gaseous Te(tBu)F, name: (tert-butyl)fluorotellurium | ωB97M-V//ωB97X-D3(BJ) | ΔE_relax (cation, neutral geometry → cation geometry) -0.08 eV | anion energy change on optimisation from the neutral molecule's geometry -0.77 eV
non-crystalline Si₃N₄ with 4.3 surface NH₂ and 4.3 surface NH per square nanometer, reaction [C11H19O2]* + HfCl4 → Cl* + [C11H19O2]HfCl3 at a full inhibitor layer of 2,2,6,6-tetramethyl-3,5-heptanedione (enol) (bound by Hthd + NH2* → C11H19O2* + NH3; 1.7 per nm²), less one molecule per cell,, 1.16 nm² supercell, gas pressure 10 Pa | transition-state theory on optB88-vdW//r2SCAN+rVV10 (remark: not checked against measurements; its edge-sharing tetrahedra may be unusually reactive; one patch of a glass that a learned potential made; the reference layer relaxed to a lower form; the slab has a lower form; with estimated vibrations) | log₁₀ of the net reaction rate per surface site (s⁻¹) at 150 °C, side reactions ignored -17.1 | log₁₀ of the net reaction rate per surface site (s⁻¹) at 250 °C, side reactions ignored -11.3 | log₁₀ of the net reaction rate per surface site (s⁻¹) at 350 °C, side reactions ignored -7.4
amorphous In-Ga-Zn oxide (In:Ga:Zn = 2:1:2), O atom (neighbours Ga at 1.87 Å (which has 4 O), Ga at 1.88 Å (4 O), Zn at 2.16 Å (5 O); 1.51 Å from the defect) at an O vacancy (charge +2; the missing O was bonded to 2 In, 1 Ga and 1 Zn; nearest metals Zn at 1.9 Å, Ga at 2.0 Å, In at 2.4 Å, In at 2.6 Å and Ga at 3.3 Å), 1 eV broadening, energy scale calibrated to ZnO's measured peak | LAK with a full core hole on r2SCAN geometries (remark: not checked against measurements; a learned potential made the glass) | O K-edge σ_abs at peak 1 of 3 1.26 Mb | σ_peak (O K-edge, 2nd of 3 peaks) 0.54 Mb | O K-edge absorption cross section at the 3rd of 3 peaks 0.52 Mb
calcium-doped Hf₀.₅Zr₀.₅O₂ in the polar Pca2_1 phase, Ca on 3.12% of cation sites with compensating V_O on 1.56% of O sites, (001) thin film under -1% epitaxial strain, equal biaxial, one Zr₁₆Hf₁₅CaO₆₃ SQS supercell, single-domain, Cartesian 1 along the longest lattice vector of the polar cell, 3 along +P with fluorite as the zero of polarization | DFT-PBEsol (remark: not checked against measurements) | elastic stiffness constant C44 83 GPa | elastic stiffness constant C55 85 GPa | elastic stiffness constant C66 122 GPa
defect complex of an oxygen vacancy and an added hydrogen atom near the a-SiO₂/a-InGaZnO₄ heterointerface (model 2), 1.3 Å deep in a-InGaZnO₄, measured from interface 2 | HISS (remark: one site in one model; one charge is only metastable; the glass itself may hold the carrier; the passivant doesn't stay bonded at the defect; its depth differs with its charge; the same calculation in HSE06 missed its lab check) | Et − Ev (+3/+1), a-InGaZnO₄ 3.65 eV
wurtzite GaN (P6₃mc), Au-on-Ga substitution, total magnetic moment 2 μB for q = 0 and 1 μB for q = -1 | DD-r2SCAN (remark: such values missed their lab check) | vertical optical emission energy, conduction band to defect, charge 0 before capture 1.45 eV | vertical optical transition energy for electron ionization at q = -1 2.36 eV | Eem^vert (h⁺ capture, initial q = -1) 1.33 eV | vertical photoionization energy for hole emission from charge state 0 2.24 eV
electron-attachment-induced cleavage of vapor-phase GaF₂Br into neutral GaF₂ and the atomic bromine anion | CCSD(T)//ωB97X-D3(BJ) (remark: not checked against measurements) | thermochemical threshold Eth(0 K) 0.34 eV
Si at the hcp Ru Σ7 (21-30)[0001] symmetric tilt GB, solute at the Ru site with the most free volume, 1 atom per 0.61 nm² | DFT-r2SCAN (remark: this method missed its lab check) | energy of the segregated solute minus that of the solute on a substitutional site in bulk Ru -0.22 eV